First-principles data

| Crystal | Space group | System | Theory | Result |
|---|---|---|---|---|
| (10-10) Hf<sub>6</sub>Si<sub>2</sub>P surface | P-62m, #189 | 12.4-Å-thick slab | DFT-r2SCAN | surface energy 2.3 J/m^2 |
| (10-10) La<sub>3</sub>PdGa<sub>3</sub>Ge<sub>2</sub> surface | P-62m, #189 | 12.5-Å-thick slab | DFT-PBEsol | DOS near E<sub>F</sub> (about ±0.2 eV) 0.554 states/eV per atom |
| Ca2In3 | Fdd2 | (100) surface, 5.4 Å film | MS-PBEl | workfunction 3.3 eV |
| PBr5 | Pbcm | (010) surface, 8.8 Å film | DFT-r2SCAN | theoretical bandgap 2.2 eV |